First-principles data

* rhombohedral silver bismuth diselenide (space group R-3m): r2SCAN meta-GGA effective mass of electrons 0.19 m_0
* Sc2Se3 (space group P-1): r2SCAN meta-GGA effective mass of electrons 0.99 m_0
* Cs2K2TeO5 (space group P42/mnm): r2SCAN meta-GGA effective mass of electrons 0.52 m_0
* U(PO4)F2 (space group Pmmn): r2SCAN+rVV10 effective mass of electrons 28.00 m_0